Simulation summary

Compound, Case, Functional, Remark, Initial-state O 1s binding energy relative to the average for oxygen in the defect-free film [eV], Initial-state ΔBE(O 1s) vs. the same atom without the defect [eV]
amorphous 2:1:3 indium-gallium-zinc oxide, "O atom (neighbours Zn at 1.94 Å (which has 5 O), Zn at 2.01 Å (4 O), In at 2.21 Å (6 O), In at 2.21 Å (5 O); 3.73 Å from the defect) at an O vacancy (charge 0; the missing O was bonded to 1 Ga and 3 Zn; nearest metals Ga at 1.6 Å, Zn at 1.7 Å, Zn at 1.9 Å, Zn at 2.4 Å and Zn at 3.4 Å)", r2SCAN, not checked against measurements; a learned potential made the glass; with the core hole its sign may differ, -0.10, 0.30